Simulation summary

| crystal | symmetry | system | functional | remark | result |
|---|---|---|---|---|---|
| Ir₃MoTi₄ | P4/mmm | - | DFT (PBEsol) | without LO-TO splitting | highest phonon wavenumber at q = 0 (without LO–TO splitting) 319 1/cm |
| Ba₂Ca₂OP₂ | I4/mmm | - | MACE-MPA-0 (machine-learned potential) | - | cell volume per atom 26.1 A^3/atom |
| A15 V3Ge | Pm-3n | -1% uniaxial strain along [001] | PET-OMAD-S (machine-learned potential) | - | energy relative to the unstrained structure 0.845 meV/atom; tension-positive uniaxial stress -2.139 GPa |
| Cs₂InP | Amm2 | - | revTPSS | - | heat of formation -0.25 eV atom⁻¹ |